| compound | space group | functional | result |
|---|---|---|---|
| CuSnTeO₆ | C2/c, no. 15 | r2SCAN+U | occupation n_3d per Cu atom 9.2; band center ε_3d − E_VBM of occupied Cu states -3.43 eV; occupation n_5s per Sn atom 0.6; band center ε_5s − E_VBM of occupied Sn states -6.58 eV; occupation n_5p per Sn atom 0.9; band center ε_5p − E_VBM of occupied Sn states -4.11 eV |
| LaScTeO₆ | P3̄1c, no. 163 | r2SCAN | occupation n_5d per La atom 1.0; band center ε_5d − E_VBM of occupied La states -2.42 eV; occupation n_4f per La atom 0.2; band center ε_4f − E_VBM of occupied La states -1.32 eV; occupation n_3d per Sc atom 1.1; band center ε_3d − E_VBM of occupied Sc states -2.18 eV |